First-principles data

r2SCAN predicts that Ag3Sc [Pm-3n, cubic] has a PDOS(EF) of scandium 3d orbitals per eV per atom of Sc of 0.070 and a PDOS(EF) of silver 4d orbitals per eV per atom of Ag of 0.007.
r²SCAN+rVV10 predicts that IrBa8O2 [C2/m, monoclinic] has a PDOS(EF) of barium 5d orbitals per eV per atom of Ba of 0.51, a PDOS(EF) of iridium 5d orbitals per eV per atom of Ir of 0.069 and a PDOS(EF) of oxygen 2p orbitals per eV per atom of O of 0.059.
r2SCAN gives RePr2C2 [Pnma, orthorhombic] a PDOS(EF) of praseodymium 5d orbitals per eV per atom of Pr of 0.48, a PDOS(EF) of rhenium 5d orbitals per eV per atom of Re of 0.48 and a PDOS(EF) of carbon 2p orbitals per eV per atom of C of 0.12.
r2SCAN gives Al2Pt8Rh [C2/m, monoclinic] a PDOS(EF) of rhodium 4d orbitals per eV per atom of Rh of 1.65, a PDOS(EF) of platinum 5d orbitals per eV per atom of Pt of 0.84 and a PDOS(EF) of aluminum 3p orbitals per eV per atom of Al of 0.15.
r²SCAN+rVV10 gives Pd2Y5Te2 [Cmce, orthorhombic] a PDOS(EF) of yttrium 4d orbitals per eV per atom of Y of 1.15, a PDOS(EF) of palladium 4d orbitals per eV per atom of Pd of 0.13, a PDOS(EF) of tellurium 5s orbitals per eV per atom of Te of 0.018 and a PDOS(EF) of tellurium 5p orbitals per eV per atom of Te of 0.091.
r2SCAN gives AuPd [Pm-3m, cubic] a PDOS(EF) of palladium 4d orbitals per eV per atom of Pd of 0.74 and a PDOS(EF) of gold 5d orbitals per eV per atom of Au of 0.34.
r2SCAN predicts that Pt8Cr2W [Immm, orthorhombic] has a PDOS(EF) of tungsten 5d orbitals per eV per atom of W of 0.58, a PDOS(EF) of chromium 3d orbitals per eV per atom of Cr of 0.63 and a PDOS(EF) of platinum 5d orbitals per eV per atom of Pt of 0.42.
r²SCAN+rVV10 gives ZrTeS [Pm] a PDOS(EF) of zirconium 4d orbitals per eV per atom of Zr of 0.84, a PDOS(EF) of tellurium 5s orbitals per eV per atom of Te of 0.011, a PDOS(EF) of tellurium 5p orbitals per eV per atom of Te of 0.40 and a PDOS(EF) of sulfur 3p orbitals per eV per atom of S of 0.18.